Task: estimate the r2SCAN+SOC result for a Na-on-Mo substitution in TaMoN (P4/nmm, #129) (1 out of 8).
Answer: electronic DOS in a window of about ±0.4 eV centered on the Fermi energy 0.326 states/eV per atom